DFT results

formula	symmetry	case	functional	remark	result
LiBC2O6	C2	-	r2SCAN meta-GGA	-	net magnetic moment 0.0 μB/atom
Lu2ZrO5	P2_1/c	-	r2SCAN meta-GGA	-	calculated least direct gap 4.32 eV
NiSi(BO3)2	R-3	-	r²SCAN+U	the magnetic order is undecided	largest atomic moment 1.74 μB; magnetisation 0.29 T; lead of parallel spins over the best other order 0.0 meV per magnetic atom
SrMn2PtTe6	Pm	-	r2SCAN meta-GGA	the magnetic order is undecided	largest atomic moment 4.42 μB; magnetisation 0.09 T; size of the spin polarisation at Fermi level 29 %; lead of parallel spins over the best other order -62 meV per magnetic atom
Th2IrH3O2	Immm	-	r²SCAN+rVV10	-	volume 12 Å³/atom
Y2Ti3B2	Pmmn	-	r2SCAN meta-GGA	-	formation energy -0.4 eV/atom
Ir2SiO6	P2_1	-	r2SCAN meta-GGA	-	volume 11 Å³/atom
Ti4CoIr	F-43m	-	r2SCAN meta-GGA	-	formation energy -0.5 eV/atom
Ti6IrCu	P-4m2	-	r2SCAN meta-GGA	-	density 7.26 g/cm³; energy above competing phases 19 meV/atom; cohesive energy 5.22 eV/atom; states at Fermi level 0.97 per eV per atom
Ba8Mo8O23	I4/mmm	double counting: fixed, bands: pbesol, kelvin: 600	PBEsol+DMFT at 600 K with a fixed double counting	-	magnetic ions' share of the states at the poorer edge of the gap by DMFT, taken as 0 if there is no gap or a wide band sets it 0.00 %
CoAl2Si2	C2/m	-	r2SCAN meta-GGA	-	net magnetic moment 0.0 μB/atom
FeInTe2	Fdd2	-	HSE06 hybrid DFT	-	calculated least direct gap 0.94 eV; calculated band gap with spin-orbit coupling 0.78 eV
V9InSn2	P4_2/mmc	u: 4.5, double counting: fixed, bands: pbesol, kelvin: 600	PBEsol+DMFT at 600 K with U = 4.5 eV and a fixed double counting, paramagnetic	-	paramagnet's gap by DMFT 0.0 eV; mass enhancement by DMFT 1.53; electronic heat capacity coefficient γ by DMFT, per formula unit 86.1 mJ/(mol K²); paramagnet's largest lasting local moment along one axis by DMFT 0.60 μB; largest instantaneous local moment along one axis by DMFT 2.03 μB
Mn2HSBr	I4mm	-	r²SCAN+rVV10	-	calculated band gap 0.7 eV
Cu5AuSnGe	Pmm2	-	r2SCAN meta-GGA	-	density 10.37 g/cm³; energy above competing phases 59 meV/atom; cohesive energy 3.73 eV/atom; states at Fermi level 0.23 per eV per atom
Ti3BO	Pnma	(100) surface plane	r2SCAN meta-GGA	-	surface energy 2.5 J/m2
ScGa2CrSe6	P2_1/c	-	r²SCAN+rVV10	-	volume 25 Å³/atom
LaAgFe2O6	R32	-	r2SCAN meta-GGA	-	volume 11 Å³/atom
NdZr3Ta2	C2/m	-	r2SCAN meta-GGA	-	formation energy 0.1 eV/atom
CuNi4O5	C2/m	-	r²SCAN+U	-	formation energy -1.1 eV/atom
ThSi	Cmcm	-	r2SCAN meta-GGA	-	net magnetic moment 0.0 μB/atom
Sc2GaO4	P2_1/c	-	r2SCAN meta-GGA	-	calculated band gap 3.6 eV
Cu4O	P2/m	-	r2SCAN meta-GGA	-	net magnetic moment 0.0 μB/atom
Cs23Ti12O35	P1	-	r²SCAN+U	-	shear modulus 12 GPa; Young's modulus 31 GPa